Calculated properties

- NpNiSn [No. 62], Mössbauer signal from 119Sn nuclei: DFT (r2SCAN) isomeric shift of Sn referred to CaSnO3 or SnO2 1.69 mm/s, quadrupolar splitting for Sn 0.33 mm/s, main component Vzz of the EFG tensor at Sn -3.79 ×10²¹ V/m², Sn quadrupolar asymmetry parameter ηQ 0.61
- ZnSnGe2O6 [C2/c]: DFT (r2SCAN) E above hull 106 meV atom⁻¹, cohesive energy per atom 4.57 eV atom⁻¹, ρ 4.82 g/cm^3, ΔHf (incl. SOC) -1.610 eV atom⁻¹
- Ti2Ni9In [P4/mmm]: DFT (r2SCAN) magnetic moment per atom 0.04 μ_B/atom
- MnPdCuGa [F-43m]: DFT (r2SCAN) absorption cross section per unit volume of a small sphere in water from 400 to 700 nm 27 μm²/μm³, absorption cross section per unit volume of a small sphere in water from 700 to 1350 nm 5.1 μm²/μm³
- CrNbMoO6 [No. 15]: hybrid DFT (HSE06) calculated energy gap 1.10 eV
- ZnSbI [No. 63]: r²SCAN+rVV10 hole DOS mass mdh 0.55 m_e, NV (300 K) 1e+19 cm^-3, energy separation between the two highest valence bands 1.10 eV
- SrIrAuGa2 [No. 129]: DFT (r2SCAN) N(EF) 0.47 per eV per atom
- Li6CdIn [No. 38]: DFT (r2SCAN) interband ε2 at 0.5 eV 73, interband ε2 at 0.75 eV 40, interband ε2 at 1 eV 44, interband ε2 at 1.25 eV 26, interband ε2 at 1.5 eV 14, interband ε2 at 2 eV 12
- BaTe3O7 [No. 14]: DFT (r2SCAN) electron band mass 2.70 m_e
- Nb3VMn2 [No. 123]: DFT (r2SCAN) Nb-4d N(EF) per eV per Nb atom 0.28, V-3d N(EF) per eV per V atom 1.00, Mn-3d N(EF) per eV per Mn atom 0.44
- Sn5Sb [P6/mmm]: DFT (r2SCAN) density of states at the Fermi energy including spin-orbit interaction 0.44 per eV per atom
- Ti3TaMn [C2/m]: DFT (r2SCAN) reflectivity (450 nm) 57 %, reflectivity (550 nm) 58 %, reflectivity (633 nm) 58 %, reflectivity (650 nm) 57 %
- Tl2FeRhO6 [R3]: r²SCAN+U magnetic moment per atom 0.00 μ_B/atom
- TaFe2Pt [No. 119]: DFT (r2SCAN) average volume of tantalum atoms by Bader partitioning 13.2 Å3, average volume of iron atoms by Bader partitioning 11.7 Å3, average volume of platinum atoms by Bader partitioning 19.6 Å3
- Rb2HgAuCl6 [No. 12]: r²SCAN+rVV10 magnetic moment per atom 0.00 μ_B/atom
- Ag3MnS4 [I-42m]: DFT (r2SCAN) Ag-4d N(EF) per eV per Ag atom 0.13, Mn-3d N(EF) per eV per Mn atom 0.53, S-3p N(EF) per eV per S atom 0.36
- CrXeF6 [No. 14]: r²SCAN+U+rVV10 main component Vzz of the EFG tensor at Cr 7.78 ×10²¹ V/m², Cr quadrupolar asymmetry parameter ηQ 0.32, modulus of the chromium nuclear quadrupole coupling e²Qq/h 28.2 MHz, highest-frequency Cr NQR line 14.3 MHz, main component Vzz of the EFG tensor at Xe 251 ×10²¹ V/m², Xe quadrupolar asymmetry parameter ηQ 0.02
- C10H16CaCuO10 [No. 2]: r²SCAN+rVV10 electron density-of-states effective mass 17 m_e, effective conduction band density of states (300 K) 1.7e+21 cm^-3, E(next same-spin CB) − E(lowest CB) 0.00 eV, energy distance to the bottom of the conduction band of opposite spin 2.12 eV, hole DOS mass mdh 13 m_e, NV (300 K) 1.2e+21 cm^-3
- MgNiZn4 [No. 51]: DFT (r2SCAN) interband ε2 at 3 eV 16, interband ε2 at 5 eV 4.3
- ZrNi9Sn2 [No. 123]: DFT (r2SCAN) plasma energy ħω_p 2.40 eV, RMS Fermi velocity 3.14 ×10⁵ m/s, product of electrical resistivity ρ and carrier mean free path λ 29.9 ×10⁻¹⁶ Ω m², ωp,min 2.26 eV, ħω_p (max) 2.46 eV, ρλ product along the best axis 27.8 ×10⁻¹⁶ Ω m²
- Zr5C4O [No. 71]: DFT (r2SCAN) N(EF) 0.20 per eV per atom
- YBiSe3 [No. 11]: r²SCAN+rVV10 E_f -1.28 eV atom⁻¹
- C14H10N2O2 [No. 2]: r²SCAN+rVV10 mh* (∥ a) 1.6 m_e
- Mn4ZnSnC2 [P-6m2]: DFT (r2SCAN) G 68.6 GPa, Young's modulus E 169 GPa, Poisson's ratio 0.23, ρ 7.11 g/cm^3, B 103 GPa, universal elastic anisotropy index 0.19
- SrNiPtGe2 [I-4m2]: DFT (r2SCAN) real part of the dielectric constant at a wavelength of 633 nm -0.06, imaginary part of the dielectric function at 633 nm 8.6
- copper(II) tetrachloroaluminate [No. 14]: r²SCAN+rVV10 calculated slope of the minimum direct gap vs. ln(V/V0) 2.13 eV, d ln μ/d ln V of the magnetic moment μ 0.05, B 10.9 GPa
- NaSc(HPO4)2 [No. 9]: r²SCAN shifted to the HSE06 gap direct absorption onset at α = 1 μm⁻¹ 7.17 eV, calculated optical absorption onset relative to Eg 0.06 eV, direct absorption onset at α = 10 μm⁻¹ 7.34 eV, optical absorption coefficient for vertical transitions at a wavelength of 589 nm 0.00 per μm, ideal solar conversion efficiency of a 0.5 micron thick PV cell without phonon-assisted absorption 0.0 %
- RbK2BiSe3 [P213]: r²SCAN+rVV10 mean atoms-in-molecules (AIM) charge on Rb 0.80 e, mean atoms-in-molecules (AIM) charge on K 0.79 e, mean atoms-in-molecules (AIM) charge on Bi 0.86 e, mean atoms-in-molecules (AIM) charge on Se -1.08 e
- C10H6Br2O2S3 [P-1]: r²SCAN+rVV10 electron band mass 4.60 m_e
- USiSe [No. 139]: DFT (r2SCAN) net magnetization 0.39 T, Fermi-level spin polarization 67 %
- Ga2TeS2 [No. 9]: r²SCAN+rVV10 shifted to the HSE06 gap long-wavelength refractive index 2.60, high-frequency dielectric constant ε∞ 6.78, index of refraction at 589 nm 2.82, optical anisotropy Δn in the long-wavelength limit 0.063, 589 nm birefringence 0.083, direct absorption onset at α = 1 μm⁻¹ 2.59 eV
- MnRhAs2 [No. 164]: DFT (r2SCAN) interband ε2 at 3 eV 12, interband ε2 at 5 eV 8.9